Computed values

[HSE12s] Ta₅VNi₂ intermetallic [No. 115] (remark: doubtful: it includes the strain energy of another functional's geometry): energy of mixing from Ta3Ni and V3Ni in the Pm-3n structure = 13.31 meV/atom